An O atom (of a hydroxyl; neighbours Ga at 1.92 Å (which has 4 O), In at 2.13 Å (6 O); H at 0.976 Å; 0.98 Å from the defect) at interstitial H (charge +1; as a hydroxyl; nearest metals Ga at 2.5 Å, In at 2.6 Å, Ga at 2.7 Å, Ga at 2.8 Å and In at 3.2 Å) in indium gallium oxide (amorphous, 1 In per 2 Ga) (1 eV broadening, energy scale calibrated to ZnO's measured peak) was studied in LAK with a full core hole on r2SCAN geometries (remark: not checked against measurements; a learned potential made the glass), where its O K-edge σ_abs at peak 1 of 2 equals 1.41 Mb and its O K-edge XAS peak cross-section (peak 2 of 2) equals 0.46 Mb.
Within r2SCAN with a full core hole, an O atom (neighbours Ga at 1.84 Å (which has 4 O), Ga at 1.92 Å (4 O), Zn at 1.97 Å (4 O), Zn at 2.42 Å (5 O)) in gallium zinc oxide (amorphous, 1 Ga per 2 Zn) (defect-free, quenched sample 1, 1 eV broadening, energy scale calibrated to ZnO's measured peak) (remark: not checked against measurements; a learned potential made the glass) is found to have an O K-edge σ_abs at peak 1 of 3 of 1.42 Mb, an O K-edge XAS peak cross-section (peak 2 of 3) of 0.57 Mb and an O K-edge XANES peak cross-section (peak 3 of 3) of 0.43 Mb.
An O atom (neighbours Zn at 2.03 Å (which has 5 O), In at 2.14 Å (6 O), Zn at 2.15 Å (4 O), In at 2.19 Å (5 O)) in amorphous In-Zn oxide (In:Zn = 1:2) (defect-free, quenched sample 4, 1 eV broadening, energy scale calibrated to ZnO's measured peak) was studied in r2SCAN with half a core hole (remark: not checked against measurements; a learned potential made the glass), where its O K-edge σ_abs at peak 1 of 3 equals 1.00 Mb, its O K-edge XAS peak cross-section (peak 2 of 3) equals 1.02 Mb and its O K-edge XANES peak cross-section (peak 3 of 3) equals 0.97 Mb.
An O atom (neighbours Zn at 1.97 Å (which has 4 O), Zn at 2.02 Å (5 O), In at 2.13 Å (6 O), In at 2.17 Å (6 O)) in amorphous In-Zn oxide (In:Zn = 2:1) (defect-free, quenched sample 5, 1 eV broadening, energy scale calibrated to ZnO's measured peak) was studied in r2SCAN with half a core hole (remark: not checked against measurements; a learned potential made the glass), where its O K-edge σ_abs at peak 1 of 2 equals 1.07 Mb and its O K-edge XAS peak cross-section (peak 2 of 2) equals 0.63 Mb.
An O atom (neighbours Ga at 1.82 Å (which has 4 O), Zn at 1.96 Å (4 O), Zn at 1.97 Å (4 O)) in gallium zinc oxide (amorphous, 1 Ga per 5 Zn) (defect-free, quenched sample 4, 1 eV broadening, energy scale calibrated to ZnO's measured peak) was studied in r2SCAN with half a core hole (remark: not checked against measurements; a learned potential made the glass), where its O K-edge σ_abs at peak 1 of 2 equals 1.22 Mb and its O K-edge XAS peak cross-section (peak 2 of 2) equals 0.53 Mb.
Within r2SCAN with half a core hole, an O atom (neighbours Zn at 1.89 Å (which has 4 O), In at 2.06 Å (6 O), In at 2.11 Å (6 O)) in amorphous InGaZnO4 of low density (5.53 g/cm³) (defect-free, quenched sample 8, 1 eV broadening, energy scale calibrated to ZnO's measured peak) (remark: not checked against measurements; a learned potential made the glass) is found to have an O K-edge σ_abs at peak 1 of 2 of 1.10 Mb and an O K-edge XAS peak cross-section (peak 2 of 2) of 1.05 Mb.
An O atom (neighbours Ga at 1.83 Å (which has 4 O), Ga at 1.83 Å (4 O), Ga at 1.98 Å (5 O)) in gallium zinc oxide (amorphous, 5 Ga per 1 Zn) (defect-free, quenched sample 7, 1 eV broadening, energy scale calibrated to ZnO's measured peak) was studied in r2SCAN with a full core hole (remark: not checked against measurements; a learned potential made the glass), where its O K-edge σ_abs at peak 1 of 4 equals 1.03 Mb, its O K-edge XAS peak cross-section (peak 2 of 4) equals 1.00 Mb, its O K-edge XANES peak cross-section (peak 3 of 4) equals 0.78 Mb and its O K-edge absorption cross section at the 4th of 4 peaks equals 0.38 Mb.
An O atom (neighbours Zn at 1.96 Å (which has 4 O), In at 1.99 Å (4 O), In at 2.07 Å (5 O)) in non-crystalline In–Ga–Zn oxide with [In]:[Ga]:[Zn] = 3:2:1 (defect-free, quenched sample 2, 1 eV broadening, energy scale calibrated to ZnO's measured peak) was studied in r2SCAN with half a core hole (remark: not checked against measurements; a learned potential made the glass), where its O K-edge σ_abs at peak 1 of 3 equals 0.72 Mb, its O K-edge XAS peak cross-section (peak 2 of 3) equals 1.06 Mb and its O K-edge XANES peak cross-section (peak 3 of 3) equals 0.44 Mb.
An O atom (neighbours Zn at 2.06 Å (which has 4 O), Zn at 2.13 Å (5 O), In at 2.14 Å (5 O), In at 2.16 Å (6 O)) in non-crystalline In–Ga–Zn oxide with [In]:[Ga]:[Zn] = 2:1:3 (defect-free, quenched sample 4, 1 eV broadening, energy scale calibrated to ZnO's measured peak) was studied in r2SCAN with half a core hole (remark: not checked against measurements; a learned potential made the glass), where its O K-edge σ_abs at peak 1 of 4 equals 1.09 Mb, its O K-edge XAS peak cross-section (peak 2 of 4) equals 0.71 Mb, its O K-edge XANES peak cross-section (peak 3 of 4) equals 0.80 Mb and its O K-edge absorption cross section at the 4th of 4 peaks equals 0.58 Mb.
Within r2SCAN with half a core hole, an O atom (of a hydroxyl; neighbours Ga at 1.85 Å (which has 4 O), Ga at 1.87 Å (4 O); H at 1.053 Å; 1.05 Å from the defect) at interstitial H (charge +1; as a hydroxyl; nearest metals Ga at 2.2 Å, Ga at 2.4 Å, Ga at 2.6 Å, Ga at 3.1 Å and Zn at 3.3 Å) in amorphous Ga-Zn oxide (Ga:Zn = 2:1) (1 eV broadening, energy scale calibrated to ZnO's measured peak) (remark: not checked against measurements; a learned potential made the glass) is found to have an O K-edge σ_abs at peak 1 of 3 of 0.96 Mb, an O K-edge XAS peak cross-section (peak 2 of 3) of 1.41 Mb and an O K-edge XANES peak cross-section (peak 3 of 3) of 1.26 Mb.
Within r2SCAN with a full core hole, an O atom (neighbours Ga at 1.85 Å (which has 4 O), In at 2.15 Å (5 O), In at 2.22 Å (6 O), In at 2.23 Å (5 O); 1.47 Å from the defect) at an O vacancy (charge +2; the missing O was bonded to 3 In and 1 Ga; nearest metals In at 2.0 Å, In at 2.1 Å, Ga at 2.3 Å, In at 2.5 Å and Ga at 3.3 Å) in amorphous In-Ga oxide (In:Ga = 1:1) (1 eV broadening, energy scale calibrated to ZnO's measured peak) (remark: not checked against measurements; a learned potential made the glass) is found to have an O K-edge σ_abs at peak 1 of 3 of 1.20 Mb, an O K-edge XAS peak cross-section (peak 2 of 3) of 0.84 Mb and an O K-edge XANES peak cross-section (peak 3 of 3) of 0.56 Mb.